With r2SCAN+rVV10, we obtain for Li2PuI6 (space group P-31m) a calculated energy band gap of 0.60 eV.
With HSE06, we obtain for K3Mo(PO4)2 (space group P-3m1) a calculated energy band gap of 3.61 eV.